Computed values

crystal & case & method & remark & distance from the Mn atom to its nearest neighbour, O (charge +4) [Å] & displacement of the Mn atom from the lattice site (charge +4) [Å] & distance from the Mn atom to its nearest neighbour, O (charge +2) [Å] & displacement of the Mn atom from the lattice site (charge +2) [Å] & distance from the Mn atom to its nearest neighbour, O (charge +1) [Å] & displacement of the Mn atom from the lattice site (charge +1) [Å] \\
\hline
bixbyite Dy2O3 & manganese replacing dysprosium, substitutional site 8a, coordination number 6 with O ligands, mean bond length at the site 2.28 Å & hybrid DFT (HSE06) & this charge state isn't settled & 1.80 & 0.40 & 1.88 & 0.15 & 1.97 & 0.00 \\